Computed values

1. Ni₈MgSc₃ in R3m, #160: r²SCAN ratio of absorption cross-section to particle volume for a small sphere suspended in water at wavelengths of 400 to 700 nm 18 μm²/μm³, ratio of absorption cross-section to particle volume for a small sphere suspended in water at wavelengths of 700 to 1350 nm 3.8 μm²/μm³
2. Cs3RbCd2H8 in P-3m1: r²SCAN mean Bader effective charge QB of Cs 0.81 e, mean Bader effective charge QB of Rb 0.78 e, mean Bader effective charge QB of Cd 0.53 e, mean Bader effective charge QB of H -0.54 e